Formula	Symmetry	Functional	Frequency of the lowest Γ-point optical mode (negative values denote imaginary frequencies) [cm^-1]
Ag2CuZn	P4mm, #99	PET-MAD-S 1.6 (machine-learned potential)	88.79